Crystal & System & Theory & Remark & d$_{min}$(O_molecule–W_surface) [angstrom] & d$_{min}$(H_molecule–O_surface) [angstrom] & Bader charge of the adsorbate [e] \\
\hline
bare tungsten(110) & H2O adsorbed on a full inhibitor layer of trimethoxy(propyl)silane (bound by Si(nPr)(OMe)3 → SiC5H13O2* + CH2O* + ½ H2; 2.0 per nm²), slab cell with a surface area of 1.48 nm² & r²SCAN+rVV10 & the reference surface relaxed to a lower form & 2.24 & 1.74 & -0.01 \\